DFT results

Compound & Symmetry & System & Theory & Remark & Result \\
\hline
NbP & I41md & NbAs-type structure, in tension along [001], other stresses relaxed & r2SCAN meta-GGA & - & σ_true at 1% tensile strain 2.16 GPa; σ_true at 2.5% tensile strain 5.21 GPa; σ_true at 5% tensile strain 9.94 GPa; σ_true at 7.5% tensile strain 14.1 GPa; σ_true at 10% tensile strain 17.9 GPa; σ_true at 12.5% tensile strain 21.5 GPa \\
TiAl3 & I4/mmm & D022 structure, in tension along [001], other stresses relaxed & RPBE & past the first instability in r2SCAN & σ_true at 22.5% tensile strain 23.1 GPa; σ_true at 25% tensile strain 23.5 GPa; σ_true at 27.5% tensile strain 23.6 GPa; σ_true at 30% tensile strain 23.4 GPa; σ_true at 32.5% tensile strain 22.8 GPa \\
Cu & Fm-3m & ordered alloy with In substituting for 1 of 16 Cu atoms, neutral Cu15In cell of symmetry Im-3m, in tension along [110], other stresses relaxed & r2SCAN meta-GGA & - & σ_true at 1% tensile strain 1.21 GPa; σ_true at 2.5% tensile strain 2.63 GPa; σ_true at 5% tensile strain 3.95 GPa; σ_true at 6.2% tensile strain 4.11 GPa; σ_true at 7.5% tensile strain 4.01 GPa; σ_true at 10% tensile strain 2.85 GPa \\
InP & F-43m & under a constant hydrostatic pressure of 4 GPa, in tension along [100], other stresses relaxed, stress and strain counted from the hydrostatic state & RPBE & past the first instability in r2SCAN & σ_true at 25% tensile strain 17.0 GPa \\
RuAl & Pm-3m & in tension along [210], other stresses relaxed & r2SCAN meta-GGA & - & σ_true at 1% tensile strain 2.73 GPa; σ_true at 2.5% tensile strain 6.60 GPa; σ_true at 5% tensile strain 12.4 GPa; σ_true at 7.5% tensile strain 17.5 GPa; σ_true at 10% tensile strain 21.9 GPa; σ_true at 12.5% tensile strain 25.6 GPa \\
PdCu & Pm-3m & in tension along [111], other stresses relaxed & r2SCAN meta-GGA & past the first instability in r2SCAN & σ_true at 25% tensile strain 16.1 GPa \\
Be & P63/mmc & in tension along [2-1-10], other stresses relaxed & RPBE & - & σ_true at 13.7% tensile strain 20.7 GPa; σ_true at 15% tensile strain 20.5 GPa; σ_true at 17.5% tensile strain 2.07 GPa \\
Al3Ta & I4/mmm & D022 structure, under a constant hydrostatic pressure of 4 GPa, in tension along [001], other stresses relaxed, stress and strain counted from the hydrostatic state & GGA-PBEsol & - & σ_true at 1% tensile strain 2.91 GPa; σ_true at 2.5% tensile strain 7.04 GPa; σ_true at 5% tensile strain 13.4 GPa; σ_true at 7.5% tensile strain 18.9 GPa; σ_true at 10% tensile strain 23.7 GPa; σ_true at 12.5% tensile strain 27.6 GPa \\
NbN & Fm-3m & in uniaxial strain normal to (110), lateral lattice held & GGA-PBEsol & in r2SCAN the structure is unstable, or nearly so, even before it's strained & σ_true at 1.2% tensile strain 5.83 GPa; σ_true at 3% tensile strain 13.8 GPa; σ_true at 6% tensile strain 24.3 GPa; σ_true at 9% tensile strain 32.0 GPa; σ_true at 12% tensile strain 36.9 GPa; σ_true at 15% tensile strain 39.7 GPa \\
In2O3 & Ia-3 & bixbyite-type structure, in tension along [111], other stresses relaxed & RPBE & - & σ_true at 11.1% tensile strain 9.89 GPa; σ_true at 12.5% tensile strain 9.67 GPa; σ_true at 15% tensile strain 8.89 GPa \\
PdSi & Pnma & MnP-type structure, axes b < a < c, in tension along [010], other stresses relaxed & r2SCAN meta-GGA & past the first instability in r2SCAN & σ_true at 15% tensile strain 14.0 GPa; σ_true at 17.5% tensile strain 15.0 GPa; σ_true at 20% tensile strain 15.2 GPa; σ_true at 21.2% tensile strain 15.0 GPa; σ_true at 22.5% tensile strain 14.1 GPa \\
CdS & P63mc & wurtzite structure, in tension along [10-10], other stresses relaxed & r2SCAN meta-GGA & - & σ_true at 15% tensile strain 7.89 GPa; σ_true at 17.5% tensile strain 8.86 GPa; σ_true at 19.4% tensile strain 9.30 GPa; σ_true at 20% tensile strain 9.41 GPa; σ_true at 20.3% tensile strain 9.42 GPa \\
Ag & Fm-3m & in tension along [100], other stresses relaxed & r2SCAN meta-GGA & past the first instability in r2SCAN & σ_true at 42.5% tensile strain 13.3 GPa \\
AlN & F-43m & in tension along [111], other stresses relaxed & RPBE & - & σ_true at 13.8% tensile strain 36.0 GPa; σ_true at 15% tensile strain 35.9 GPa; σ_true at 15.6% tensile strain 35.1 GPa; σ_true at 16.2% tensile strain 34.3 GPa; σ_true at 17.5% tensile strain 32.2 GPa \\
AlP & F-43m & in tension along [110], other stresses relaxed & GGA-PBEsol & - & σ_true at 15% tensile strain 13.2 GPa; σ_true at 17.5% tensile strain 14.3 GPa; σ_true at 20% tensile strain 14.8 GPa; σ_true at 22.5% tensile strain 14.6 GPa \\
InAs & F-43m & in tension along [210], other stresses relaxed & GGA-PBEsol & - & σ_true at 1% tensile strain 0.60 GPa; σ_true at 2.5% tensile strain 1.52 GPa; σ_true at 5% tensile strain 3.03 GPa; σ_true at 7.5% tensile strain 4.48 GPa; σ_true at 10% tensile strain 5.75 GPa; σ_true at 12.5% tensile strain 6.87 GPa \\